According to DFT (r2SCAN), In₂Sc₂N (space group R-3m) has an average volume per atom of 19.0 Å³ per atom.

According to r2SCAN+rVV10, a Zr₄O(10-10) slab (space group R-3) has a γ_surf of 2.14 J/m2.